First-principles data

Within r²SCAN, rhombohedral Sc$_{4}$MgIr$_{3}$ (space group R$\bar{3}$m) is found to have a mean Bader basin volume (Sc) of 10.5 Å³, a mean Bader basin volume (Mg) of 6.7 Å³ and a mean Bader basin volume (Ir) of 30.4 Å³.
orthorhombic MgPd$_{5}$Si$_{2}$ (space group Immm) was studied in r²SCAN, where its mean Bader basin volume (Mg) equals 7.0 Å³, its mean Bader basin volume (Pd) equals 19.4 Å³ and its mean Bader basin volume (Si) equals 10.9 Å³.
La6CoNiAg2 (space group R-3) was studied in r²SCAN, where its mean Bader basin volume (La) equals 28.2 Å³, its mean Bader basin volume (Co) equals 22.9 Å³, its mean Bader basin volume (Ni) equals 24.3 Å³ and its mean Bader basin volume (Ag) equals 40.5 Å³.
orthorhombic Mg$_{2}$Ag$_{7}$Al$_{2}$ (space group Imm2) was studied in r²SCAN, where its mean Bader basin volume (Mg) equals 6.0 Å³, its mean Bader basin volume (Ag) equals 22.2 Å³ and its mean Bader basin volume (Al) equals 11.9 Å³.
Within r2SCAN+U, orthorhombic CuZn$_{2}$F$_{6}$ (space group Pnnm) is found to have a mean Bader basin volume (Cu) of 8.8 Å³, a mean Bader basin volume (Zn) of 8.8 Å³ and a mean Bader basin volume (F) of 13.7 Å³.
hexagonal CaNi$_{4}$C (space group P6/mmm) was studied in r²SCAN, where its mean Bader basin volume (Ca) equals 12.1 Å³, its mean Bader basin volume (Ni) equals 12.9 Å³ and its mean Bader basin volume (C) equals 8.4 Å³.
Within r²SCAN, LaCuZnP2 (space group P3m1) is found to have a mean Bader basin volume (La) of 20.9 Å³, a mean Bader basin volume (Cu) of 14.4 Å³, a mean Bader basin volume (Zn) of 13.8 Å³ and a mean Bader basin volume (P) of 23.8 Å³.
Within r²SCAN, orthorhombic Zr$_{6}$AsS$_{2}$ (space group Pnnm) is found to have a mean Bader basin volume (Zr) of 17.9 Å³, a mean Bader basin volume (As) of 23.6 Å³ and a mean Bader basin volume (S) of 21.0 Å³.
Within r2SCAN+rVV10, monoclinic AgIn$_{5}$S$_{8}$ (space group C2) is found to have a mean Bader basin volume (Ag) of 22.1 Å³, a mean Bader basin volume (In) of 18.9 Å³ and a mean Bader basin volume (S) of 29.6 Å³.
Within r²SCAN, FrScO2 (space group Pna21) is found to have a mean Bader basin volume (Fr) of 38.1 Å³, a mean Bader basin volume (Sc) of 10.0 Å³ and a mean Bader basin volume (O) of 19.7 Å³.
monoclinic Tl$_{2}$AgInBr$_{6}$ (space group P2$_{1}$/c) was studied in r2SCAN+rVV10, where its mean Bader basin volume (Tl) equals 31.0 Å³, its mean Bader basin volume (Ag) equals 19.4 Å³, its mean Bader basin volume (In) equals 15.3 Å³ and its mean Bader basin volume (Br) equals 34.2 Å³.
CaLa5Te8 (space group I-4) was studied in r2SCAN+rVV10, where its mean Bader basin volume (Ca) equals 15.0 Å³, its mean Bader basin volume (La) equals 23.2 Å³ and its mean Bader basin volume (Te) equals 39.8 Å³.
orthorhombic K$_{2}$HgPo$_{2}$ (space group Ibam) was studied in r2SCAN+rVV10, where its mean Bader basin volume (K) equals 24.1 Å³, its mean Bader basin volume (Hg) equals 27.7 Å³ and its mean Bader basin volume (Po) equals 61.8 Å³.
monoclinic LiSrAmTeO$_{6}$ (space group Pc) was studied in r²SCAN, where its mean Bader basin volume (Li) equals 3.1 Å³, its mean Bader basin volume (Sr) equals 15.6 Å³, its mean Bader basin volume (Am) equals 17.6 Å³, its mean Bader basin volume (Te) equals 8.2 Å³ and its mean Bader basin volume (O) equals 13.3 Å³.
LaIrAl (space group Pbcm) was studied in r²SCAN, where its mean Bader basin volume (La) equals 22.4 Å³, its mean Bader basin volume (Ir) equals 32.2 Å³ and its mean Bader basin volume (Al) equals 10.0 Å³.
orthorhombic Ba$_{3}$BiO$_{3}$Cl$_{3}$ (space group Pnma) was studied in r2SCAN+rVV10, where its mean Bader basin volume (Ba) equals 25.6 Å³, its mean Bader basin volume (Bi) equals 30.0 Å³, its mean Bader basin volume (O) equals 16.6 Å³ and its mean Bader basin volume (Cl) equals 31.7 Å³.
tetragonal Mn$_{2}$P (space group P4/nmm) was studied in r²SCAN, where its mean Bader basin volume (Mn) equals 10.6 Å³ and its mean Bader basin volume (P) equals 17.1 Å³.
tetragonal Li$_{3}$Ba$_{2}$HgSb$_{4}$ (space group P$\bar{4}$m2) was studied in r2SCAN+rVV10, where its mean Bader basin volume (Li) equals 3.8 Å³, its mean Bader basin volume (Ba) equals 28.6 Å³, its mean Bader basin volume (Hg) equals 28.9 Å³ and its mean Bader basin volume (Sb) equals 42.2 Å³.
Nb6AlTe (space group Pm-3) was studied in r²SCAN, where its mean Bader basin volume (Nb) equals 17.4 Å³, its mean Bader basin volume (Al) equals 14.8 Å³ and its mean Bader basin volume (Te) equals 23.5 Å³.
Within r²SCAN, Heusler Ni$_{2}$TiGa (space group Fm$\bar{3}$m) is found to have a mean Bader basin volume (Ni) of 13.5 Å³, a mean Bader basin volume (Ti) of 9.4 Å³ and a mean Bader basin volume (Ga) of 13.2 Å³.
Tl3Mn2PaS6 (space group C2/m) was studied in r²SCAN, where its mean Bader basin volume (Tl) equals 28.4 Å³, its mean Bader basin volume (Mn) equals 11.9 Å³, its mean Bader basin volume (Pa) equals 18.5 Å³ and its mean Bader basin volume (S) equals 26.4 Å³.
Within r²SCAN, YbPdAl (space group Pnma) is found to have a mean Bader basin volume (Yb) of 16.4 Å³, a mean Bader basin volume (Pd) of 29.6 Å³ and a mean Bader basin volume (Al) of 12.8 Å³.
Within r²SCAN, monoclinic K$_{2}$YbHgF$_{6}$ (space group C2) is found to have a mean Bader basin volume (K) of 20.6 Å³, a mean Bader basin volume (Yb) of 12.5 Å³, a mean Bader basin volume (Hg) of 26.1 Å³ and a mean Bader basin volume (F) of 17.0 Å³.
tetragonal LaMg$_{3}$In$_{4}$ (space group P4/mmm) was studied in r²SCAN, where its mean Bader basin volume (La) equals 25.2 Å³, its mean Bader basin volume (Mg) equals 9.4 Å³ and its mean Bader basin volume (In) equals 36.2 Å³.
tetragonal Ta$_{5}$VRh$_{2}$ (space group P$\bar{4}$m2) was studied in r²SCAN, where its mean Bader basin volume (Ta) equals 15.7 Å³, its mean Bader basin volume (V) equals 11.5 Å³ and its mean Bader basin volume (Rh) equals 20.7 Å³.
Within r²SCAN, orthorhombic BaMnN$_{3}$ (space group Cmcm) is found to have a mean Bader basin volume (Ba) of 24.3 Å³, a mean Bader basin volume (Mn) of 9.6 Å³ and a mean Bader basin volume (N) of 13.7 Å³.
Within r2SCAN+rVV10, monoclinic Hf$_{4}$Co$_{2}$Bi$_{5}$ (space group P2/m) is found to have a mean Bader basin volume (Hf) of 16.5 Å³, a mean Bader basin volume (Co) of 15.8 Å³ and a mean Bader basin volume (Bi) of 39.6 Å³.
orthorhombic BaFeN$_{2}$ (space group Cmce) was studied in r²SCAN, where its mean Bader basin volume (Ba) equals 24.1 Å³, its mean Bader basin volume (Fe) equals 9.0 Å³ and its mean Bader basin volume (N) equals 15.1 Å³.
Within r2SCAN+rVV10, orthorhombic KCeAuSe$_{3}$ (space group Cmcm) is found to have a mean Bader basin volume (K) of 21.0 Å³, a mean Bader basin volume (Ce) of 19.1 Å³, a mean Bader basin volume (Au) of 24.0 Å³ and a mean Bader basin volume (Se) of 32.6 Å³.
Within r²SCAN, parakeldyshite (Na$_{2}$ZrSi$_{2}$O$_{7}$) is found to have a mean Bader basin volume (Na) of 8.7 Å³, a mean Bader basin volume (Zr) of 10.0 Å³, a mean Bader basin volume (Si) of 2.8 Å³ and a mean Bader basin volume (O) of 16.5 Å³.
Within r2SCAN+rVV10, orthorhombic SrIn$_{2}$SnBi$_{2}$ (space group Pmc2$_{1}$) is found to have a mean Bader basin volume (Sr) of 21.5 Å³, a mean Bader basin volume (In) of 30.5 Å³, a mean Bader basin volume (Sn) of 33.9 Å³ and a mean Bader basin volume (Bi) of 39.0 Å³.
Within r²SCAN, orthorhombic SrCaPtGa (space group Amm2) is found to have a mean Bader basin volume (Sr) of 21.3 Å³, a mean Bader basin volume (Ca) of 16.5 Å³, a mean Bader basin volume (Pt) of 39.0 Å³ and a mean Bader basin volume (Ga) of 31.4 Å³.